In₃N₇Sc₄ [Imm2] was studied in r²SCAN0, where its calculated largest energy gap near the Fermi level equals 3.221 eV and its calculated energy gap between occupied and unoccupied states equals 3.221 eV.

monoclinic wolframite-type copper(II) tungstate [P2/c] was studied in CAM-B3LYP (remark: not the ground state; doubtful), where its calculated largest energy gap near the Fermi level equals 6.080 eV. Measurements on CuWO4 (phase not stated) find a band gap of 2.3 eV (approximate, n-type).

Within r2SCAN, neutral interstitial technetium in Cl₃KTc [Cc] (40-atom cell) is found to have a calculated largest energy gap near the Fermi level of 0.736 eV and a calculated energy gap between occupied and unoccupied states of 0.736 eV.

Within HSE06, a neutral lanthanum monovacancy (next to 6 Se) in La₄SSe₅ [Immm] (30-atom cell) is found to have a calculated largest energy gap near the Fermi level of 1.158 eV and a calculated energy gap between occupied and unoccupied states of 0.000 eV.

A gallium substitutional on zirconium in K2NiF4-type Ba₂O₄Zr (1 in 5) was studied in r2SCAN, where its calculated largest energy gap near the Fermi level equals 3.868 eV and its calculated energy gap between occupied and unoccupied states equals 0.000 eV.

Within LC-ωPBE, CaZnSbH [R3m] is found to have a calculated largest energy gap near the Fermi level of 4.938 eV and a calculated energy gap between occupied and unoccupied states of 4.938 eV.

A nitrogen substitutional on oxygen (site 6 of 8) in AlGa₃O₈Si [Cm] (1 in 16) was studied in DD-RSH-CAM, where its calculated largest energy gap near the Fermi level equals 4.826 eV, its calculated energy gap between occupied and unoccupied states equals 4.826 eV, its net magnetic moment of the simulation cell (spin only) equals 1 μB and its maximum local spin moment equals 0.673 μB.

The neutral argon interstitial in Sn₂SrTe₃ [Pmc2₁] (24-atom cell) was studied in HSE06, where its calculated largest energy gap near the Fermi level equals 0.926 eV and its calculated energy gap between occupied and unoccupied states equals 0.926 eV.